DFT (PBEsol) run on PdCoFe in I4mm finished: (ρλ)_avg over directions = 8.692 10⁻¹⁶ Ω m², resistivity–mean free path product in the basal plane = 7.002 10⁻¹⁶ Ω m², out-of-plane (c-axis) ρλ product = 16.81 10⁻¹⁶ Ω m²